Simulation summary

Tl2MnCl5Br (I4mm), lattice parameters set to Cs2MnCl5Br values by HSE -> theoretical energy gap 1.8 eV
K2BaMo2O8 (R-3m) by BEEF-vdW (remark: doubtful: it includes the strain energy of another functional's geometry) -> heat of formation -2.4 eV per atom